Computed values

HSE06 (partly with r²SCAN force constants) + T-matrix and Boltzmann transport gives a S_{C} center in zinc-blende SiC (q = +2, without phonon-carrier scattering) (remark: the same calculation in r2SCAN missed its lab check on dopants that give free carriers; the defect's scattering is probably a little low; may not be converged in the phonon mesh) a lattice contribution to the thermal conductivity at room temperature with 1 × 10¹⁷ defects per cm³ of 540 W m-1 K-1, a κ_lat(300 K) at a defect concentration of 1×10¹⁸ cm⁻³ of 533 W m-1 K-1, a κ_lat(300 K) at a defect concentration of 1×10¹⁹ cm⁻³ of 482 W m-1 K-1, a κL at room temperature with 1 × 10²⁰ defects/cm³ of 330 W m-1 K-1 and a κ_lat(300 K) at a defect concentration of 1×10²¹ cm⁻³ of 171 W m-1 K-1.

HSE06 (partly with r²SCAN force constants) + T-matrix and Boltzmann transport gives a W_{Ga} center in monoclinic Ga2O3 (octahedral Ga site, +3 charge state, free-carrier scattering neglected, defect concentration 1×10²⁰ cm⁻³, directionally averaged) (remark: the same calculation in r2SCAN missed its lab check on dopants that give free carriers; the change in the bonds probably reaches beyond the atoms calculated) a lattice thermal conductivity κL at room temperature in the mass-only approximation for defect scattering of 13.9 W m-1 K-1.

r²SCAN + T-matrix and Boltzmann transport gives interstitial H in C (space group Fd-3m) (charge -1, no free-carrier scattering) (remark: this method missed its lab check on dopants that give free carriers) a lattice contribution to the thermal conductivity at room temperature with 1 × 10¹⁷ defects per cm³ of 2340 W m-1 K-1, a κ_lat(300 K) at a defect concentration of 1×10¹⁸ cm⁻³ of 2290 W m-1 K-1, a κ_lat(300 K) at a defect concentration of 1×10¹⁹ cm⁻³ of 1950 W m-1 K-1, a κL at room temperature with 1 × 10²⁰ defects/cm³ of 1080 W m-1 K-1 and a κ_lat(300 K) at a defect concentration of 1×10²¹ cm⁻³ of 422 W m-1 K-1.

r²SCAN + T-matrix and Boltzmann transport predicts that an As_{Ga} center in GaInZnO4 (space group R3m, rhombohedral) (ordered host, defect charge +2, defect density 1E20/cm³, carrier scattering of phonons omitted, direction-averaged) (remark: this method missed its lab check on dopants that give free carriers; the defect's scattering is probably a little low; the real, disordered material conducts heat much less well) has a lattice thermal conductivity at room temperature with a boundary scattering length of 20 nm of 5.18 W m-1 K-1, a lattice thermal conductivity at room temperature with a boundary scattering length of 100 nm of 9.18 W m-1 K-1 and a lattice thermal conductivity at room temperature with a boundary scattering length of 1000 nm of 15.7 W m-1 K-1.

HSE06 (partly with r²SCAN force constants) + Boltzmann transport (3- and 4-phonon scattering) predicts that zinc-blende InAs (space group F-43m, cubic) (remark: only informally compared with measurements) has an isotopically pure lattice thermal conductivity at room temperature of 27.3 W m-1 K-1.

PBEsol (partly with r²SCAN force constants) + T-matrix and Boltzmann transport predicts that a Sb_{Al} center in alpha-Al2O3 (off-centre Sb configuration, q = -2, n_def = 1 × 10^20 cm^-3, phonon–electron scattering omitted, directional avg.) (remark: the same calculation in r2SCAN missed its lab check on dopants that give free carriers; the defect's scattering is probably a little low; may not be converged in the phonon mesh; the change in the bonds probably reaches beyond the atoms calculated) has a lattice thermal conductivity at room temperature with a boundary scattering length of 20 nm of 9.07 W m-1 K-1, a lattice thermal conductivity at room temperature with a boundary scattering length of 100 nm of 13.1 W m-1 K-1 and a lattice thermal conductivity at room temperature with a boundary scattering length of 1000 nm of 18.3 W m-1 K-1.

r²SCAN + T-matrix and Boltzmann transport predicts that interstitial H in wurtzite GaN (space group P63mc) (charge +1, no free-carrier scattering, averaged over directions) (remark: this method missed its lab check on dopants that give free carriers; the defect's scattering is probably a little low; rough, as an atom is too loosely held to be harmonic) has a lattice contribution to the thermal conductivity at room temperature with 1 × 10¹⁷ defects per cm³ of 239 W m-1 K-1, a κ_lat(300 K) at a defect concentration of 1×10¹⁸ cm⁻³ of 231 W m-1 K-1, a κ_lat(300 K) at a defect concentration of 1×10¹⁹ cm⁻³ of 189 W m-1 K-1, a κL at room temperature with 1 × 10²⁰ defects/cm³ of 101 W m-1 K-1 and a κ_lat(300 K) at a defect concentration of 1×10²¹ cm⁻³ of 39.4 W m-1 K-1.

PBEsol (partly with r²SCAN force constants) + T-matrix and Boltzmann transport gives La on Hf's site in monoclinic HfO2 (space group P21/c) (charge -1, no free-carrier scattering, averaged over directions) (remark: the same calculation in r2SCAN missed its lab check on dopants that give free carriers; the defect's scattering is probably a little low; the host's anharmonic force constants fit less well than usual) a lattice contribution to the thermal conductivity at room temperature with 1 × 10¹⁷ defects per cm³ of 13.1 W m-1 K-1, a κ_lat(300 K) at a defect concentration of 1×10¹⁸ cm⁻³ of 13.1 W m-1 K-1, a κ_lat(300 K) at a defect concentration of 1×10¹⁹ cm⁻³ of 12.9 W m-1 K-1, a κL at room temperature with 1 × 10²⁰ defects/cm³ of 11.1 W m-1 K-1 and a κ_lat(300 K) at a defect concentration of 1×10²¹ cm⁻³ of 6.26 W m-1 K-1.

PBEsol (partly with r²SCAN force constants) + T-matrix and Boltzmann transport predicts that Er on In's site in bixbyite In2O3 (C2-symmetric In site, neutral, 1e20 defects/cm³) (remark: the same calculation in r2SCAN missed its lab check) has a lattice thermal conductivity at room temperature with a boundary scattering length of 20 nm of 3.52 W m-1 K-1, a lattice thermal conductivity at room temperature with a boundary scattering length of 100 nm of 5.84 W m-1 K-1 and a lattice thermal conductivity at room temperature with a boundary scattering length of 1000 nm of 9.78 W m-1 K-1.

PBEsol (partly with r²SCAN force constants) + T-matrix and Boltzmann transport predicts that a Sn_{Si} center in diamond cubic Si (with 1 × 10²⁰ cm⁻³ of charge-neutral defects) (remark: the same calculation in r2SCAN missed its lab check) has a lattice thermal conductivity κL at room temperature in the mass-only approximation for defect scattering of 65.1 W m-1 K-1 and a κ_lat at room temperature with the defect modeled as a pure force-constant perturbation of 117 W m-1 K-1.

r²SCAN + T-matrix and Boltzmann transport predicts that a La_{Zn} center in B4 ZnO (direction-averaged, q = +1, n_def = 1e20 cm⁻³, carrier-phonon scattering not included) (remark: this method missed its lab check on dopants that give free carriers) has a lattice thermal conductivity κL at room temperature in the mass-only approximation for defect scattering of 36.9 W m-1 K-1.

r²SCAN + T-matrix and Boltzmann transport predicts that a C_{P} center in zinc-blende BP (space group F-43m, cubic) (q = -1, defect density 1×10²⁰ cm⁻³, without phonon-carrier scattering) (remark: this method missed its lab check on dopants that give free carriers) has a lattice thermal conductivity κL at room temperature in the mass-only approximation for defect scattering of 369 W m-1 K-1 and a κ_lat at room temperature with the defect modeled as a pure force-constant perturbation of 424 W m-1 K-1.